w-AlN, complex formed by Ge on the Al site and Li on the Al site, charge +1, spin 1, about C1 symmetry, nucleus: Al with 4 N at 1.87 to 1.89 Å, 1.89 Å from the atom with the most spin, mean of 2 alike by DD-PBE0 on HSE06 geometries (remark: the ground state is unsure) => quadrupole coupling constant C_Q(²⁷Al) 4.26 MHz, local spin population from Voronoi analysis -0.001 electrons
alpha-Al2O3 in R-3c, no. 167, complex formed by C on the O site and Ca on the Al site, charge -1, spin 1, about C1 symmetry, nucleus: Al with 5 O at 1.87 to 2.03 Å and 1 C at 1.91 Å, 1.91 Å from the atom with the most spin by r2SCAN on HSE06 geometries => quadrupole coupling constant C_Q(²⁷Al) -13.3 MHz, local spin population from Voronoi analysis 0.003 electrons